First-principles data

crystal & symmetry & functional & mean distance from the Si site to its 6 nearest neighbours [Å] \\
\hline
cadmium orthosilicate & C2/m & DFT-HSE06 & 1.845 \\